{"formula": "pre-reactive complex for gas-phase ligand exchange between TiHI3 and AlH3 to form TiH2I2 and AlH2I", "case": "spin singlet", "xc": "ωB97X-D3(BJ)", "relative entropy at 298 K and 1 bar (vs. separated reactants) [J/(mol K)]": -167.6, "bond length d_Ti–Al of the additional bond between the two reacting species [Å]": 2.46, "Mayer bond order (MBO) of the additional Ti–Al bond linking the reactants": 0.67, "bond length d_Ti–H of the additional bond between the two reacting species [Å]": 1.90, "Mayer bond order (MBO) of the additional Ti–H bond linking the reactants": 0.39, "bond length d_H–Al of the additional bond between the two reacting species [Å]": 1.67}
{"formula": "entrance-channel complex of the gas-phase HfI4 + CH3CH2OH → Hf(CH3CH2O)I3 + HI protolysis", "case": "spin singlet", "xc": "ωB97X-D3(BJ)", "relative entropy at 298 K and 1 bar (vs. separated reactants) [J/(mol K)]": -145.0, "total Hirshfeld charge of the reactant 1 fragment [e]": -0.22}
{"formula": "reactant complex of the gas-phase oxidative addition Rh(C2H4)Cp + SiHCl3 → RhH(SiCl3)(C2H4)Cp", "case": "spin singlet", "xc": "ωB97X-D3(BJ)", "relative entropy at 298 K and 1 bar (vs. separated reactants) [J/(mol K)]": -170.2, "bond length d_Rh–Cl of the additional bond between the two reacting species [Å]": 2.43, "Mayer bond order (MBO) of the additional Rh–Cl bond linking the reactants": 0.37, "total Hirshfeld charge of the reactant 1 fragment [e]": -0.07}
{"formula": "product complex of the gas-phase ligand exchange Ir(acac)(CO)2 + TiCl4 → IrCl(CO)2 + Ti(acac)Cl3", "case": "singlet; acac: acetylacetonate", "xc": "ωB97X-D3(BJ)", "relative entropy at 298 K and 1 bar (vs. separated reactants) [J/(mol K)]": -169.6, "bond length d_Ir–Cl of the additional bond between the two reacting species [Å]": 2.38, "Mayer bond order (MBO) of the additional Ir–Cl bond linking the reactants": 0.47, "total Hirshfeld charge of the reactant 1 fragment [e]": 0.15}
{"formula": "reactant complex of the gas-phase insertion MoHCp(CO)3 + SiF2 → Mo(SiHF2)Cp(CO)3", "case": "spin singlet", "xc": "ωB97X-D3(BJ)", "relative entropy at 298 K and 1 bar (vs. separated reactants) [J/(mol K)]": -156.1, "total Hirshfeld charge of the reactant 1 fragment [e]": 0.15}
{"formula": "product complex of the vapor-phase ligand redistribution Ti(CH3)2Br2 + Al(CH3)3 → Ti(CH3)3Br + Al(CH3)2Br", "case": "spin singlet", "xc": "ωB97X-D3(BJ)", "relative entropy at 298 K and 1 bar (vs. separated reactants) [J/(mol K)]": -166.4, "bond length d_Br–Al of the additional bond between the two reacting species [Å]": 2.44, "Mayer bond order (MBO) of the additional Br–Al bond linking the reactants": 0.58, "total Hirshfeld charge of the reactant 1 fragment [e]": 0.06}
{"formula": "pre-reactive complex for gas-phase ligand exchange between PtF6 and BCl3 to form PtClF5 and BCl2F", "case": "S = 1", "xc": "ωB97X-D3(BJ)", "relative entropy at 298 K and 1 bar (vs. separated reactants) [J/(mol K)]": -129.4, "total Hirshfeld charge of the reactant 1 fragment [e]": -0.32, "summed atomic spin populations Σρ_spin of the reactant 1 fragment": 1.00}
{"formula": "entrance-channel complex of the gas-phase Ru(NH2)2Cl2 + NH3 → Ru(NH2)3Cl + HCl protolysis", "case": "spin singlet", "xc": "ωB97X-D3(BJ)", "relative entropy at 298 K and 1 bar (vs. separated reactants) [J/(mol K)]": -153.3, "total Hirshfeld charge of the reactant 1 fragment [e]": -0.32}
{"formula": "entrance-channel complex of the gas-phase SnClF + HF → SnF2 + HCl protolysis", "case": "spin singlet", "xc": "ωB97X-D3(BJ)", "relative entropy at 298 K and 1 bar (vs. separated reactants) [J/(mol K)]": -118.9, "total Hirshfeld charge of the reactant 1 fragment [e]": -0.05}
{"formula": "reactant complex of the gas-phase ligand exchange Al(CH3)2Cl + Si(CH3)3(N(CH3)2) → Al(N(CH3)2)(CH3)2 + SiCl(CH3)3", "case": "spin singlet", "xc": "ωB97X-D3(BJ)", "relative entropy at 298 K and 1 bar (vs. separated reactants) [J/(mol K)]": -217.4, "total Hirshfeld charge of the reactant 1 fragment [e]": -0.32}
{"formula": "entrance-channel complex of the gas-phase CuCl + CH3CH2OH → Cu(CH3CH2O) + HCl protolysis", "case": "spin singlet", "xc": "ωB97X-D3(BJ)", "relative entropy at 298 K and 1 bar (vs. separated reactants) [J/(mol K)]": -135.5, "total Hirshfeld charge of the reactant 1 fragment [e]": -0.22}
{"formula": "an intermediate of the gas-phase ligand exchange MgCp2 + Al(CH3)3 → Mg(CH3)Cp + Al(CH3)2Cp", "case": "singlet, with both the old and the new bonds", "xc": "ωB97X-D3(BJ)", "relative entropy at 298 K and 1 bar (vs. separated reactants) [J/(mol K)]": -175.8, "bond length d_Mg–C of the additional bond between the two reacting species [Å]": 2.52, "Mayer bond order (MBO) of the additional Mg–C bond linking the reactants": 0.28, "total Hirshfeld charge of the reactant 1 fragment [e]": 0.09}